a free-standing (-111) film of 5 cation layers cut from monoclinic (P21/c) Hf0.5Zr0.5O2, Hf and Zr in alternate planes, with 3 NH3 taken up on each face per 44 Å² cell by one-shot HSE06 on r2SCAN+rVV10 orbitals and geometries (remark: this method missed its lab check; sensitive to the arrangement of H; the k-mesh can miss a band edge) → ionisation energy (from the bulk band edge, face with the higher vacuum level) 5.29 eV, ionisation energy (from the bulk band edge, face with the lower vacuum level) 5.27 eV
a free-standing (011) film of 8 cation layers cut from polar orthorhombic (Pca21) ZrO2, polar axis c, with 1 × (O replaced by NH) on each face per 38 Å² cell, faces named by its polarization as cut by r2SCAN+rVV10 (remark: not checked against measurements; the film left that phase as it relaxed, and what it became depends on the search; sensitive to the arrangement of H; the k-mesh can miss a band edge) → ionisation energy (polarization's positive face) 5.46 eV, ionisation energy (polarization's negative face) 5.45 eV, electron affinity (polarization's positive face) 1.73 eV, electron affinity (polarization's negative face) 1.72 eV, theoretical band gap (counting any surface states) 3.7 eV
a free-standing (001) film of 6 cation layers cut from anatase (I41/amd) TiO2, 2×2 cell, with 3 H2O taken up on each face per 57 Å² cell by one-shot HSE06 on r2SCAN+rVV10 orbitals and geometries (remark: this method missed its lab check; sensitive to the arrangement of H; the k-mesh can miss a band edge) → ionisation energy (from the bulk band edge, mean of both faces) 7.83 eV
a free-standing (100) film of 6 cation layers cut from polar orthorhombic (Pca21) HfO2, polar axis c, with 3 H2O taken up on each face per 25 Å² cell by one-shot HSE06 on r2SCAN+rVV10 orbitals and geometries (remark: this method missed its lab check; some molecules are loosely bound and turn easily; sensitive to the arrangement of H; the k-mesh can miss a band edge) → ionisation energy (from the bulk band edge, face with the higher vacuum level) 7.19 eV, ionisation energy (from the bulk band edge, face with the lower vacuum level) 7.16 eV